In₅N₂PAs₂ (R3m) by PET-OMat-S (machine-learned potential) => formation energy 0.1 eV per atom
ScCdNi₄ (F-43m), -2% strain applied along the [001] axis by r2SCAN (remark: without LO-TO splitting) => highest zone-center phonon 349 cm⁻¹
K2SbO3F (I4mm) by AM05 => volume 15 Å³ per atom
MnPSe (Pmn2₁) by LDA => volume 14 Å³ per atom
VMoC₂ (R3m) by PBEsol => density of states within about 0.2 eV of the Fermi level 0.481 states/eV per atom, mean Fermi velocity 3.750 10⁵ m/s, shear modulus (Hill average) 218.6 GPa, Young's modulus (Hill average) 541.4 GPa, elastic constant C11 615.9 GPa, elastic constant C12 163.9 GPa
PbHgZn₂S₄ (R3m), lattice fixed to that of CdHgZn₂S₄ by r2SCAN (remark: without LO-TO splitting) => highest zone-center phonon 368 cm⁻¹
CsLaSSe (R3m) by HSE06 => calculated smallest direct gap 3.416 eV, hole mass (harmonic mean over directions) 0.711 m_e
TiNi₄Pt (F-43m) by LDA => density of states within about 0.2 eV of the Fermi level 1.040 states/eV per atom
Cd₃ZnTe₄ (Amm2) by vdW-DF-C09 => volume 32 Å³ per atom
ZnIn3AsS4 (P1) by HISS => calculated band gap 2.7 eV
IrAl₅ (Pmmm) by HISS (remark: without LO-TO splitting) => highest zone-center phonon 414 cm⁻¹
Nb₂Ru (P-3m1) by HSE12s => density of states within about 0.2 eV of the Fermi level 0.324 states/eV per atom
SnGe4S2Se3 (R3m) by PBEsol => formation energy -0.3 eV per atom
PdAg (Pmma) by PBEsol => phonon-limited resistivity at 300 K 3 μΩ cm
In₄AlN₂Sb₃ (R3m) by r²SCAN+SOC => volume 25 Å³ per atom
monoclinic Cu2GeS3 (Cc), +1.5% biaxial strain in the (010) plane, other dimensions held by PET-OMat-S (machine-learned potential) (remark: without LO-TO splitting) => highest zone-center phonon 359 cm⁻¹
SnPtS₃Se (P3m1) by HSE06+D3(BJ) => calculated band gap 1.1 eV
TiGaB (P-6m2), (0001) biaxial strain, ε = -0.5% by r2SCAN => lowest optical phonon at the zone centre (negative if imaginary) 58.68 cm⁻¹
La5Ag (P4/mmm), +3% biaxial strain in the (110) plane by r2SCAN (remark: without LO-TO splitting) => highest zone-center phonon 98 cm⁻¹
Zn₂BiSbO₆ (R-3) by PBEsol (remark: without LO-TO splitting) => highest zone-center phonon 633 cm⁻¹
Sc₃InN₄ (Pmmm), (010) biaxial strain, ε = -1.2% by r2SCAN => lattice constant a 3.186 Å, lattice constant b 4.596 Å, lattice constant c 6.340 Å, density 5.468 g/cm³, mean distance to the nearest neighbour 2.235 Å, shortest distance from Sc to its first shell of neighbours 2.204 Å
Cu6In2N (Fm-3m) by PBEsol => volume 13 Å³ per atom
ZrMoGe4 (Cmmm), on the lattice of WMoGe4 by PBEsol => density of states within about 0.2 eV of the Fermi level 0.364 states/eV per atom, Drude plasma energy (mean over directions) 5.077 eV, resistivity times mean free path, ρλ (mean over directions) 13.30 10⁻¹⁶ Ω m²
NaAuZn₂Sn (I4mm) by SG4 => density of states within about 0.2 eV of the Fermi level 0.407 states/eV per atom
InAl₅P₃N₃ (P3m1) by vdW-DF-cx => formation energy -0.6 eV per atom
AlB2-type zirconium diboride, [1-100] axis strained by -2.4%, remaining dimensions unchanged by LAK => density of states within about 0.2 eV of the Fermi level 0.093 states/eV per atom, energy relative to the unstrained cell 11.68 meV/atom, uniaxial stress, positive in tension -15.14 GPa
TiNb3C4 (Pm-3m) by r2SCAN => density of states within about 0.2 eV of the Fermi level 0.319 states/eV per atom
LiScSn₂O₆ (R3), +1.2% strain applied along the [0001] axis by N12 => calculated band gap 2.8 eV
NaScTe₂ (P6₃/mmc) by LDA => volume 27 Å³ per atom
Ti₃Ge₄Si₂ (C222) by PET-MAD-S 1.6 (machine-learned potential) => shear modulus (Hill average) 82.01 GPa, Young's modulus (Hill average) 198.7 GPa, Poisson's ratio (Hill average) 0.211, longitudinal speed of sound in a polycrystal 6.127 km/s, transverse speed of sound in a polycrystal 3.706 km/s, elastic Debye temperature 492.9 K
Zr₂AuAl₃ (R-3m) by HSE06 => volume 18 Å³ per atom
GaAlB₂N₄ (Amm2) by r2SCAN => formation energy -0.9 eV per atom